Formula, System, Theory, Remark, Transition-state energy relative to the separated reactants [eV], Ea from the adsorbed state [eV], "Reaction energy to the adsorbed products, relative to the separated reactants [eV]", net reaction energy with reactants and products at infinite separation [eV]
amorphous SiO2 surface with an OH density of 4.1 nm⁻², "reaction O-[C3H9Si]* + Hf(OtBu)4 → O-Hf(OtBu)3* + [C3H9Si]OtBu (Hf(OtBu)4 = tetrakis(tert-butoxo)hafnium) at a full inhibitor layer of (dimethylamino)trimethylsilane (bound by SiMe3(NMe2) + H* → SiC3H9* + C2H7N; 2.8 per nm²), in-plane cell area 1.45 nm²", ωB97M-V//r²SCAN+rVV10, not checked against measurements; one patch of a glass that a learned potential made; the slab has a lower form, 1.57, 2.51, 1.20, -0.33